{"compound": "Ga3In3P2As4", "space_group": "No. 8", "method": "GGA-PBE", "remark": "doubtful: it includes the strain energy of another functional's geometry", "formation energy [eV/atom]": -0.3}
{"compound": "TiZrCN", "space_group": "R3m", "method": "SevenNet-0 (machine-learned potential)", "formation energy [eV/atom]": -1.3}
{"compound": "Ge4SSeTe2", "space_group": "No. 1", "method": "r²SCAN", "remark": "doubtful: it includes the strain energy of another functional's geometry", "formation energy [eV/atom]": -0.1}
{"compound": "CuCsO", "space_group": "No. 63", "method": "GGA-PBEsol", "formation energy [eV/atom]": -1.0}
{"compound": "Al5YN6", "space_group": "No. 164", "method": "WC", "remark": "doubtful: it includes the strain energy of another functional's geometry", "formation energy [eV/atom]": -1.3}
{"compound": "Cr17Nd2B3", "space_group": "No. 166", "method": "GGA-PBE", "formation energy [eV/atom]": 0.2}
{"compound": "Ti4Cu3O12", "space_group": "No. 204", "method": "WC", "remark": "doubtful: it includes the strain energy of another functional's geometry", "formation energy [eV/atom]": -2.2}
{"compound": "NbW2CN2", "space_group": "No. 8", "system": "Cm order with 44% unlike pairs", "method": "TPSS", "remark": "doubtful: it includes the strain energy of another functional's geometry", "formation energy [eV/atom]": -0.4}
{"compound": "TaAlO4", "space_group": "No. 7", "method": "r²SCAN", "formation energy [eV/atom]": -3.2}
{"compound": "Y2RuFeSi2", "space_group": "P-4m2", "method": "PET-OMat-S (machine-learned potential)", "formation energy [eV/atom]": -0.7}
{"compound": "Sc4Y3N7", "space_group": "No. 12", "method": "PW91", "remark": "doubtful: it includes the strain energy of another functional's geometry", "formation energy [eV/atom]": -1.8}
{"compound": "SnCsClI2", "space_group": "No. 123", "method": "LDA", "remark": "doubtful: it includes the strain energy of another functional's geometry", "formation energy [eV/atom]": -1.5}